Computed values

* the reaction Mo(CH2CHCH2)Cp(CO)2* + O* → Mo(CH2CHCH2)(CO)2* + cyclo[CH(O)CHCHCHCH]* on Mo(321) precovered with 10.8 O per nm², 1.67 nm² cell: RPBE//rev-vdW-DF2 (remark: an adsorbed state may be short-lived; it may split as it lands; the barrier may be far too high, as the path may not begin at the reactant's lowest pose; only an estimate, as no saddle converged) energy barrier measured from the isolated adsorbed reactants 4.61 eV
* a shorted capacitor of tetragonal (P4mm) KNbO3 (001) between Au(001) electrodes, 16 cation planes thick, ending in NbO2 below and KO above, fcc Au strained to fit the film, abrupt single-domain model, polarized toward the top interface, planes counted from the interface that the polarization points away from: r²SCAN+rVV10 (remark: not checked against measurements) cation–anion polar displacement along the film normal in cation plane 13 0.19 Å, cation–anion polar displacement along the film normal in cation plane 14 0.14 Å, cation–anion polar displacement along the film normal in cation plane 15 0.20 Å, cation–anion polar displacement along the film normal in cation plane 16 0.03 Å
* S substituted for a single top-layer Ti atom at the Si/Ti-terminated (131) face of C54-structured TiSi2, c > b > a cell setting, S does not stay on the site when relaxed: rev-vdW-DF2 (remark: this method missed its lab check on pure metals; metastable, as the impurity lies lower away from the site) substitution energy of S for Ti (S referenced to gas-phase H2S minus H2, Ti to solid Ti) 0.36 eV, E_segr from a like site at 4.6 Å depth to this site (negative if exothermic) -2.95 eV
* β-Ga2O3 (C2/m, monoclinic), Na-for-Ga substitution, on Ga bonded to 6 O at 2.00 Å on average, magnetization 1 μB per cell at charge +1 and 0 μB per cell at charge 0: HSE06 (remark: the carrier changes its orbital on the way; the host also self-traps holes; such barriers missed their lab check, and real ones can be far lower) nonradiative hole capture barrier in the Marcus approximation, charge state 0 before capture 0.01 eV
* an O vacancy holding one H in amorphous In-Al-Zn oxide (In:Al:Zn = 3:1:2), charge 0, with H bonded to Zn at 1.70 Å, In at 2.05 Å, In at 2.40 Å, and 2.67 Å from the nearest O: r²SCAN (remark: a learned potential made the glass) q_Bader(H) -0.47 e
* low quartz (SiO2), pair made of the Li interstitial and a N-for-O substitution, charge +1, spin 1/2, about C1 symmetry, nucleus: O with 2 Si at 1.61 to 1.62 Å, 2.65 Å from the atom with the most spin: HSE06 isotropic hyperfine parameter a for ¹⁷O -10.4 MHz, anisotropic part b of the ¹⁷O hyperfine interaction (A∥ = a_iso + 2b) -4.37 MHz, quadrupolar coupling constant χ of oxygen-17 -5.30 MHz, η_EFG 0.22, Voronoi spin population of the atom 0.023 electrons, atomic s spin population ρ_s (PAW sphere) 0.001 electrons
* surface-hydroxylated m-ZrO2(-111) (4.5 OH_br/nm²), surface O atom (bonded to H and Zr, and to Ta of the adsorbate; 0.8 Å above the adsorbate-free surface's top heavy atom) beside intact adsorbed Ta(NMe2)5, at a coverage of 0.75/nm²: r²SCAN ΔSCF on r²SCAN+rVV10 geometries (remark: its lab check passed, but had no case like this; at best metastable, as a reacted form is lower; a bond of the surface opens) BE(O 1s) relative to E_vac of the surface prior to adsorption (single-line experimental calibration) 535.43 eV, XPS chemical shift of O 1s from the substrate component 0.77 eV, initial-state component of the O 1s binding energy shift with respect to the substrate line -0.03 eV, final-state contribution to the O 1s core-level shift relative to the substrate peak 0.80 eV
* amorphous indium gallium oxide with an atomic In:Ga ratio of 1:2, In atom (bonded to 5 O; 3.17 Å from the defect) at an O vacancy (charge 0; the missing O was bonded to 1 In and 2 Ga; nearest metals Ga at 1.5 Å, In at 1.9 Å, Ga at 2.4 Å, In at 3.2 Å and Ga at 3.6 Å): HSE06 on r²SCAN geometries (remark: such values missed their lab check, which had only other elements; a learned potential made the glass) indium-115 quadrupolar coupling C_Q -285 MHz
* tetragonal BaTiO3, Ar interstitial, dopant-favourable growth limit, μ_Ar − μ_Ar(elemental) = 0 eV: r²SCAN with HSE06 band edges (remark: the perfect host is probably unstable at 0 K; a lower state may be missing; the guest may have taken a host atom's site; not checked against measurements) formation energy E_f of the defect with charge +2 for a Fermi level at the top of the valence band 3.35 eV, formation energy E_f of the defect with charge 0 for a Fermi level at the top of the valence band 7.83 eV, formation energy for E_F in the middle of the band gap 6.66 eV
* otherwise H-passivated Ge(001)-2×1 surface, reaction Ga(CH3)2* + H* → GaCH3* + CH4(g) (elimination from an adsorbed fragment; the group's CH3 leaves with the other site's H) at the two atoms of one dimer (Ge-Ga(CH3)2 and Ge-H), 2.56 nm² surface cell: RPBE//r²SCAN+rVV10 (remark: not checked against measurements) reaction energy to the separated products 0.22 eV, reaction energy to the adsorbed products, before desorption 0.33 eV, energy of desorption of the gaseous product -0.10 eV
* dissociation of adsorbed C2H5 into adsorbed C2H4 and H on the Al/Ru-terminated RuAl(110) surface: harmonic transition-state theory on optB88-vdW//rev-vdW-DF2 (remark: the same calculation in rev-vdW-DF2 missed its lab check on barriers) 200 °C forward rate constant, log10(k/s⁻¹) 12.5, 300 °C forward rate constant, log10(k/s⁻¹) 12.6, 400 °C forward rate constant, log10(k/s⁻¹) 12.7, log10 of the reverse rate coefficient in s⁻¹ per surface site at 300 °C, for unit coverages of the reacting species 7.7
* Rh(C2H4)2(acac)* on Rh(111) with 5.7 pre-adsorbed NH* per nm², 1.57 nm² cell, acac: acetylacetonate: r²SCAN+rVV10//rev-vdW-DF2 (remark: the same calculation in rev-vdW-DF2 missed its lab check on clean surfaces; the slab's lower magnetic state isn't used) E_ads (negative if bound) -1.39 eV
* the reaction Mo(Cp)* + H* → Mo* + CpH* on Mo/N-terminated β-Mo2N(001): optB88-vdW//rev-vdW-DF2 (remark: the same calculation in rev-vdW-DF2 missed its lab check; a lower minimum lies just before the saddle; only an estimate, as no saddle converged) energy barrier measured from the isolated adsorbed reactants 1.68 eV
* substitutional magnesium on an iridium site in a-Ir45Ta55, averaged over the different sites: r²SCAN (remark: not checked against measurements; a learned potential made the glass; only 2 sites gave a value) substitution energy relative to bulk Mg and bulk Ir 1.31 eV
* hydroxyl-terminated α-Al2O3(0001) (15.3 μ-OH/nm²), band of the bend of OH bonded to two Al (the higher in wavenumber of 2 such; 2 modes per cell) at the reacting site after the step O-H* + HfBr4 → O-HfBr3* + HBr, cell area 1.4 nm²: rev-vdW-DF2 (remark: not checked against measurements; the product may have lower forms) IR intensity per cell from the dynamic dipole normal to the surface 37 km/mol
* TiN (Fm-3m), randomly placed B atoms on N sites, 12.0 per 100 lattice sites, or 24% of the N sites, atoms at rest, averaged over directions: LDA + Kubo-Greenwood on PBEsol geometries residual resistivity ρ_0 30.9 uOhm cm, concentration-normalised residual resistivity of the defects 2.6 μΩ cm per % of sites